DFT results

| compound | symmetry | case | method | remark | result |
|---|---|---|---|---|---|
| DyFeO3 | Pnma | (121) surface, ending in O over 2 O, O and O | r2SCAN+U | 4f levels left out | E − E_VBM of occupied surface states 0.52 eV; mean in-plane tensile surface stress 1.4 N/m |
| Sr3YFeO6 | R-3c | (11-20) surface, ending in 2 Sr over 2 O | r2SCAN+U | - | E − E_VBM of occupied surface states 0.32 eV; mean in-plane tensile surface stress 0.5 N/m |
| (011)-oriented O7TaY3 surface | C222_1 | outermost layer 2 O, subsurface O | r2SCAN | - | E − E_VBM of occupied surface states 0.15 eV; mean in-plane tensile surface stress 3.2 N/m |
| (110)-oriented Co4S8Sn surface | F-43m | outermost layer a half layer of S, subsurface Co, a half layer of S and Co2SnS4 | r2SCAN | - | E − E_VBM of occupied surface states 0.24 eV; unoccupied surface-state depth (E_c − E_ss) 0.22 eV; mean in-plane tensile surface stress 0.4 N/m |
| (001)-oriented O6PdSe2 surface | P2_1/c | outermost layer a half layer of O, subsurface a half layer of O and Se | r2SCAN | - | E − E_VBM of occupied surface states 0.51 eV; unoccupied surface-state depth (E_c − E_ss) 0.76 eV; mean in-plane tensile surface stress 0.6 N/m |
| CaNb2O6 | C2/m | (001) surface, ending in O over Nb, O and O | r2SCAN | - | E − E_VBM of occupied surface states 0.12 eV; mean in-plane tensile surface stress 3.3 N/m |
| (100)-oriented B2Ba4N4O surface | Cmce | outermost layer Ba, subsurface BN2 | r2SCAN | - | E − E_VBM of occupied surface states 0.12 eV; mean in-plane tensile surface stress 0.7 N/m |
| (10-12)-oriented LaO6SbTi surface | P-31c | outermost layer 2 O, subsurface 2 O and TiSb | r2SCAN | - | E − E_VBM of occupied surface states 0.52 eV; mean in-plane tensile surface stress 1.0 N/m |
| Sr6Bi2AsP | P21/c | (001) surface, ending in half a plane of Sr2Bi2 over 2 Sr | r2SCAN+rVV10 | - | E − E_VBM of occupied surface states 0.45 eV; unoccupied surface-state depth (E_c − E_ss) 0.22 eV; mean in-plane tensile surface stress 0.0 N/m |
| (110)-oriented AlNaP2S6 surface | Fdd2 | outermost layer 2 S (out of 6 S), subsurface 4 S (out of 6 S) and P | r2SCAN | - | E − E_VBM of occupied surface states 0.88 eV; mean in-plane tensile surface stress 0.2 N/m |
| ilmenite-type LiNbO3 | R-3 | (10-17) surface, ending in O over half a plane of Li, O and Nb2O2 | r2SCAN | - | E − E_VBM of occupied surface states 0.20 eV; mean in-plane tensile surface stress 0.5 N/m |
| CsZn2HP2O8 | Cmce | (110) surface, ending in O (out of PO) over O, P (out of PO) and O | r2SCAN | - | E − E_VBM of occupied surface states 0.42 eV; mean in-plane tensile surface stress 0.3 N/m |
| (001)-oriented AgBaSSe2Y surface | Cmcm | outermost layer a half layer of BaAgS, subsurface Se | r2SCAN+rVV10 | - | E − E_VBM of occupied surface states 0.15 eV; mean in-plane tensile surface stress 0.0 N/m |
| (110)-oriented wurtzite-derived GeMgN2 surface | - | outermost layer MgN, subsurface Mg | r2SCAN | - | E − E_VBM of occupied surface states 1.21 eV; unoccupied surface-state depth (E_c − E_ss) 0.74 eV; mean in-plane tensile surface stress 1.2 N/m |
| (110)-oriented CsP7 surface | Pbcm | outermost layer P, subsurface 3 P (out of 7 P), a half layer of P, 2 P, 2 P, a half layer of P, 4 P (out of 7 P) and 2 Cs | r2SCAN+rVV10 | - | E − E_VBM of occupied surface states 0.68 eV; mean in-plane tensile surface stress -0.1 N/m |
| (10-10)-oriented ordered K1.5Na0.5PO3F surface | P-3m1 | outermost layer a half layer of KNa, subsurface 2 O | r2SCAN | - | E − E_VBM of occupied surface states 0.12 eV; mean in-plane tensile surface stress -0.1 N/m |
| (100)-oriented antiperovskite Mg3NSb surface | - | outermost layer a half layer of MgSb, subsurface Mg2N | r2SCAN | - | E − E_VBM of occupied surface states 0.24 eV; unoccupied surface-state depth (E_c − E_ss) 0.17 eV; mean in-plane tensile surface stress 0.3 N/m |
| (101)-oriented MgP2 surface | P4_32_12 | outermost layer Mg (out of MgP), subsurface P (out of MgP) and P | r2SCAN | - | E − E_VBM of occupied surface states 0.40 eV; unoccupied surface-state depth (E_c − E_ss) 0.70 eV; mean in-plane tensile surface stress 0.8 N/m |
| (01-12)-oriented B2FeInO6 surface | R-3 | outermost layer a half layer of B2O2, subsurface 2 O | r2SCAN+U | - | E − E_VBM of occupied surface states 0.15 eV; mean in-plane tensile surface stress 1.2 N/m |
| (100)-oriented Cl4CsGa surface | Pnma | outermost layer Cl, subsurface Cs | r2SCAN+rVV10 | - | E − E_VBM of occupied surface states 0.32 eV; mean in-plane tensile surface stress 0.1 N/m |
| LaCrO3 | Pnma | (001) surface, ending in 2 O over O | r2SCAN+U | - | E − E_VBM of occupied surface states 0.12 eV; unoccupied surface-state depth (E_c − E_ss) 0.68 eV; mean in-plane tensile surface stress 1.0 N/m |
| grattarolaite (Fe3O3(PO4)) | R3m | (11-20) surface, ending in half a plane of FeO over half a plane of FeO and O | r2SCAN+U | - | E − E_VBM of occupied surface states 0.31 eV; unoccupied surface-state depth (E_c − E_ss) 0.47 eV; mean in-plane tensile surface stress -0.8 N/m |
| (011)-oriented CuF6Mo surface | P-1 | outermost layer a half layer of Cu, subsurface F | r2SCAN+U | - | E − E_VBM of occupied surface states 0.32 eV; mean in-plane tensile surface stress -0.2 N/m |
| (21-30)-oriented 2H-BaMnO3 surface | P6_3/mmc | outermost layer O, subsurface O, Ba and O | r2SCAN+U | - | E − E_VBM of occupied surface states 0.81 eV; mean in-plane tensile surface stress -0.1 N/m |
| (10-10)-oriented LaO6ScTe surface | P-31c | outermost layer Sc (out of ScTe), subsurface 2 O, 2 O, Te (out of ScTe) and 2 O | r2SCAN | - | E − E_VBM of occupied surface states 0.37 eV; unoccupied surface-state depth (E_c − E_ss) 0.29 eV; mean in-plane tensile surface stress 0.4 N/m |
| (010)-oriented triclinic La2O9W2 surface | - | outermost layer 2 O, subsurface La | r2SCAN | - | E − E_VBM of occupied surface states 0.46 eV; mean in-plane tensile surface stress 0.2 N/m |
| Ga2Al4O9 | P-3c1 | (10-11) surface, ending in 3 O over GaAl2 | r2SCAN | - | E − E_VBM of occupied surface states 1.08 eV; unoccupied surface-state depth (E_c − E_ss) 0.68 eV; mean in-plane tensile surface stress 0.3 N/m |
| (110)-oriented LaO9P3 surface | C222_1 | outermost layer LaO, subsurface 2 O | r2SCAN | - | E − E_VBM of occupied surface states 0.54 eV; unoccupied surface-state depth (E_c − E_ss) 0.57 eV; mean in-plane tensile surface stress 0.5 N/m |
| (0001)-oriented BaH3NaPd surface | P6_3/mmc | outermost layer a half layer of Na, subsurface BaPdH3 | r2SCAN | - | E − E_VBM of occupied surface states 0.33 eV; unoccupied surface-state depth (E_c − E_ss) 0.61 eV; mean in-plane tensile surface stress 0.4 N/m |
| (010)-oriented Ba2MgO3 surface | C2/c | outermost layer 2 Ba, subsurface 2 O | r2SCAN | - | E − E_VBM of occupied surface states 0.20 eV; mean in-plane tensile surface stress 1.4 N/m |
| Y3Si2O8Cl | Pnma | (010) surface, ending in O over YO | r2SCAN | - | E − E_VBM of occupied surface states 0.35 eV; unoccupied surface-state depth (E_c − E_ss) 0.25 eV; mean in-plane tensile surface stress 0.9 N/m |
| (110)-oriented AlCl3 surface | C2/m | outermost layer Cl, subsurface Al | r2SCAN+rVV10 | - | E − E_VBM of occupied surface states 0.59 eV; mean in-plane tensile surface stress 0.0 N/m |